Within r2SCAN+rVV10, Sr(0001) on an Ar(111) substrate (remark: this method failed a lab check: work of separation) is found to have a work per unit area to separate the interface into two free surfaces of 0.0700 J m-2.
Pt(111) on HfSiO4(100) (zircon structure) was studied in r2SCAN+rVV10 (remark: this method failed a lab check: a work of adhesion's change between two substrates), where its reversible work per unit area to separate the interface into two free surfaces equals 0.910 J m-2, its interfacial work of adhesion (bounded above by 2γ of the metal) equals 0.906 J m-2 and its equilibrium wetting angle θeq equals 125 deg.
a film of NaLuS₂(101̄4) on tetragonal BaTiO₃(100) was studied in r2SCAN+rVV10 with HSE06 band edges, where its barrier height for holes going from NaLuS₂ to BaTiO₃ equals 1.79 eV and its barrier height for electrons going from BaTiO₃ to NaLuS₂ equals 1.76 eV.
Within r2SCAN+rVV10, BeSe(110) on a Ba₂TiO₄(010) substrate, fit 2 is found to have a work per unit area to separate the interface into two free surfaces of 0.494 J m-2, a shortest nearest-neighbor distance across the interface of 1.49 angstrom and an interfacial dipole shift of 1.43 eV.
cubic CdSe(100) on a cubic CdS(100) substrate, fit 2 was studied in r2SCAN+rVV10, where its work per unit area to separate the interface into two free surfaces equals 1.98 J m-2, its shortest nearest-neighbor distance across the interface equals 2.53 angstrom and its interfacial dipole shift equals -0.157 eV.
Within r2SCAN+rVV10, Imma Ca3GeO(001) on Fm-3m Na2S(110) is found to have a work per unit area to separate the interface into two free surfaces of 0.731 J m-2, a shortest nearest-neighbor distance across the interface of 2.80 angstrom and an interfacial dipole shift of 0.0735 eV.
Ir₃Ge₇(110) on a cubic CdSe(110) substrate was studied in r2SCAN+rVV10, where its shortest nearest-neighbor distance across the interface equals 2.52 angstrom and its interfacial dipole shift equals -0.0206 eV.
Within r2SCAN+rVV10, Fm-3m Cu(110) on R-3m KTbS2(10-14), fit 2 (remark: this method failed a lab check: work of separation) is found to have a work per unit area to separate the interface into two free surfaces of 0.940 J m-2.
Within r2SCAN+rVV10 with HSE06 band edges, a film of SiGe(110) on Sr₂Ta₂O₇(010) is found to have a barrier height for holes going from SiGe to Sr₂Ta₂O₇ of 3.90 eV and a barrier height for electrons going from Sr₂Ta₂O₇ to SiGe of 0.547 eV.
Within r2SCAN, AlNb on amorphous ZrO2 (remark: a learned potential made the glass; this method failed a lab check: effective work function on HfO₂) is found to have a Φm,eff of 3.73 eV.
Within r2SCAN, NiSi₃/amorphous Al₂O₃ (remark: a learned potential made the glass; this method failed a lab check: effective work function on HfO₂) is found to have a Φm,eff of 4.02 eV.
CaCd₂As₂(0001) on a MoSe₂(0001) substrate was studied in r2SCAN+rVV10, where its work per unit area to separate the interface into two free surfaces equals 0.432 J m-2, its shortest nearest-neighbor distance across the interface equals 2.91 angstrom and its interfacial dipole shift equals -0.120 eV.
P63/mmc Cr2AlC(0001) on P-3m1 AgScSe2(10-10) was studied in r2SCAN+rVV10 (remark: this method failed a lab check: work of separation), where its work per unit area to separate the interface into two free surfaces equals 2.47 J m-2.
Within r2SCAN, In₂AlN₃ (No. 36) is found to have a modulus of rigidity of 77 GPa and an elastic modulus (E) of 200 GPa.
Within r2SCAN+rVV10 with HSE06 band edges, a film of Mg₂Sn(111) on rhombohedral Al₂O₃(0001) is found to have a barrier height for holes going from Mg₂Sn to Al₂O₃ of 5.00 eV and a barrier height for electrons going from Al₂O₃ to Mg₂Sn of -3.15 eV.
GaP(111)B on a BiS₂(101̄) substrate was studied in r2SCAN+rVV10, where its shortest nearest-neighbor distance across the interface equals 2.11 angstrom and its interfacial dipole shift equals 1.03 eV.